Crystal; Case; Method; Remark; Trap level Et − Ev (2+/1+) [eV]; Trap depth Ec − Et (2+/1+) [eV]
luzonite-type Ga3AlAs4; Ta dopant on a Ga site (TaGa), an ordered alloy; r2SCAN with HSE06 band edges; "spin-orbit coupling matters here, and is left out; less sure for a partly filled d or f shell; a charge may not be stable"; 0.25; 1.42